Calculated properties

RuSb₂O₆ (space group P4₂/mnm, No. 136), face: (0 0 1); r2SCAN, with faces that a learned potential relaxed and DFT didn't; nanoparticle formation energy ΔEf at a size of 5 nm, using slab models relaxed only with a machine-learned interatomic potential -1.215 eV per atom
ZnSiO3 (space group P4/mbm); r2SCAN+rVV10, with faces that a learned potential relaxed and DFT didn't; nanoparticle formation energy ΔEf at a size of 5 nm, using slab models relaxed only with a machine-learned interatomic potential -2.283 eV per atom
Ti₄C₃Bi (space group P6₃/mmc, No. 194); r2SCAN, with faces that a learned potential relaxed and DFT didn't; nanoparticle formation energy ΔEf at a size of 5 nm, using slab models relaxed only with a machine-learned interatomic potential -0.628 eV per atom
CsBaAu₂Sb₂ (space group P3̄m1, No. 164); r2SCAN+rVV10, with faces that a learned potential relaxed and DFT didn't; nanoparticle formation energy ΔEf at a size of 5 nm, using slab models relaxed only with a machine-learned interatomic potential -0.608 eV per atom
Zr₃Se (space group P4₂/n, No. 86); r2SCAN, with faces that a learned potential relaxed and DFT didn't; nanoparticle formation energy ΔEf at a size of 5 nm, using slab models relaxed only with a machine-learned interatomic potential -0.512 eV per atom
RbCuTe (space group P4/nmm, No. 129); r2SCAN+rVV10, with faces that a learned potential relaxed and DFT didn't; nanoparticle formation energy ΔEf at a size of 5 nm, using slab models relaxed only with a machine-learned interatomic potential -0.537 eV per atom
SrMgZn₃Se₅ (space group P2₁3, No. 198); r2SCAN+rVV10, with faces that a learned potential relaxed and DFT didn't; nanoparticle formation energy ΔEf at a size of 5 nm, using slab models relaxed only with a machine-learned interatomic potential -1.068 eV per atom
Bi2MgO4 (space group P42/mbc); r2SCAN+rVV10, with faces that a learned potential relaxed and DFT didn't; nanoparticle formation energy ΔEf at a size of 5 nm, using slab models relaxed only with a machine-learned interatomic potential -1.720 eV per atom